First-principles data

Formula; Symmetry; Method; Density [g/cm³]; Energy above competing phases [meV/atom]; Cohesive energy [eV/atom]; measured
monoclinic OsAsTe; P2₁/c, #14; r2SCAN meta-GGA; 10.83; 143; 4.55; density 10.99 g/cm³ (arsenopyrite type, 298 K, X-ray density)